compound, symmetry, system, functional, remark, result
trigonal Re2S5SeTa, #156, -, rVV10, -, lowest optical phonon frequency at Γ (imaginary shown as negative) 22.65 cm⁻¹
LiSrZnF6, P312, -0.75% biaxial strain in the (0001) plane, WC, -, lowest optical phonon frequency at Γ (imaginary shown as negative) 84.50 cm⁻¹
tetragonal Ga2SSi, #122, +2% [100] uniaxial strain, r2SCAN+D4, -, lowest optical phonon frequency at Γ (imaginary shown as negative) 83.55 cm⁻¹; average ε∞ 10.22; long-wavelength refractive index n∞ averaged over polarisation directions 3.197
Se, C2/m, at 1 GPa, HSE06+D3(BJ), doubtful: it relaxed to a cell whose proportions differ from the given one's by over 8%, lowest optical phonon frequency at Γ (imaginary shown as negative) 109.9 cm⁻¹
triclinic PdPtS8Sn2, #2, under biaxial strain of +1.2% in the (100) plane, HSE06+D3(BJ), -, lowest optical phonon frequency at Γ (imaginary shown as negative) 77.57 cm⁻¹
orthorhombic BHg2KS2Se2, #31, -, SevenNet-l3i5 (machine-learned potential), -, lowest optical phonon frequency at Γ (imaginary shown as negative) 20.22 cm⁻¹
rhombohedral barium fluosilicate, #166, +1% [0001] uniaxial strain, HSE06, -, lowest optical phonon frequency at Γ (imaginary shown as negative) 35.59 cm⁻¹
tetragonal AlHfO6Ta, #102, fixed ScHfTaO6 cell, r2SCAN, -, lowest optical phonon frequency at Γ (imaginary shown as negative) 38.20 cm⁻¹; average ε∞ 4.399; long-wavelength refractive index n∞ averaged over polarisation directions 2.097; Δn (ne − no) 0.132
monoclinic Ag2Ga2SSeTe2, #5, under biaxial strain of +1% in the (001) plane, r2SCAN, -, lowest optical phonon frequency at Γ (imaginary shown as negative) 26.91 cm⁻¹
tetragonal Al2CuMn, #123, -, LDA, -, lowest optical phonon frequency at Γ (imaginary shown as negative) 184.4 cm⁻¹
rhombohedral In3N7Sc4, #166, -, r2SCAN, -, "lowest optical phonon frequency at Γ (imaginary shown as negative) 72.60 cm⁻¹; Tr(κL)/3 at 300 K 10.08 W m-1 K-1; phonon thermal conductivity κph in the plane normal to c at 300 K 11.56 W m-1 K-1; lattice contribution to the c-axis thermal conductivity at 300 K 7.120 W m-1 K-1; isotopically pure lattice thermal conductivity κ_pure at 300 K, averaged over x, y and z 10.09 W m-1 K-1"
wurtzite indium monobismuthide, -, -, PBEsol, -, lowest optical phonon frequency at Γ (imaginary shown as negative) 18.21 cm⁻¹